First-principles data

Calculations on C1 (CaF2-type) CoSi2 with Ru substituted on Si sites at the Σ11 (113)[1-10] symmetric tilt grain boundary (0.94 nm² per solute atom) with r2SCAN (remark: not checked against measurements; the solute relaxes over 1 Å off that site) yield a solute segregation energy to the energetically preferred site from a substitutional site in bulk CoSi2 (negative if bound) of -1.00 eV.